Within PET-OMat-S (machine-learned potential), Ti2Ta2NbWCo2 in P-4m2 (2 + 2 superlattice) is found to have a volume of 15.4 A^3/atom.
WFePt2 in P4/mmm, tetragonal was studied in PET-OMat-S (machine-learned potential), where its Hill shear modulus equals 114.1 GPa, its Young's modulus E in the Hill approximation equals 292.6 GPa, its elastic tensor component C11 equals 445.3 GPa, its elastic tensor component C12 equals 64.26 GPa, its elastic tensor component C13 equals 160.4 GPa and its elastic tensor component C33 equals 352.4 GPa.
AgAsSe in Pnma, orthorhombic was studied in DFT-PBEsol, where its volume equals 24.9 A^3/atom.
Within WC, Zr4Ta2BiSb in P4/mmm (1 + 1 superlattice) is found to have a calculated band gap E_g of 0.00 eV.
Within DFT-PBEsol, Bi2VSbO8 in I-4, tetragonal (SL with (m, n) = (1, 1)) is found to have a direction-averaged hole mass m_h (harmonic mean) of 1.218 m₀.
Within MACE-MPA-0 (machine-learned potential), ordered HfRuSi0.5Ge0.5 in P-6m2, hexagonal (SL with (m, n) = (2, 2)) is found to have a ΔH_f of -0.62 eV atom⁻¹.
Within PET-MAD-S 1.6 (machine-learned potential), ScNbN2 in R3m, rhombohedral is found to have a Hill shear modulus of 181.7 GPa, a Young's modulus E in the Hill approximation of 436.5 GPa, an elastic tensor component C11 of 490.3 GPa, an elastic tensor component C12 of 117.1 GPa, an elastic tensor component C13 of 106.5 GPa and an elastic tensor component C33 of 551.8 GPa.
Within revTPSS, SnWO4 in I41md, tetragonal is found to have a DOS within ~0.4 eV of E_F of 0.511 states/eV per atom.